Computed values

| compound | symmetry | theory | lowest zone-center optical phonon frequency (negative if imaginary) [cm⁻¹] |
|---|---|---|---|
| C13H12N2O2 | P-1 | rVV10 | 47.21 |
| MgAgCl3 | P-31m | PET-OMAD-S (machine-learned potential) | 34.73 |